DFT results

r²SCAN+rVV10 gives the reaction Si2H6(g) → SiH3* + SiH3* (dissociative adsorption; SiH3 goes to the In adatom and SiH3 to the In rest atom) at an adatom and the nearest rest atom (bare In and bare In) on InN (0001) surface, 2×2, In adatoms, otherwise adsorbate-free (in-plane supercell area 1.30 nm²) (remark: its electronic state is in doubt) a smaller of the two new silicon–indium bond lengths in the product structure of 2.58 Å and a d(Si–In) in the product (longer of the two new bonds) of 2.62 Å.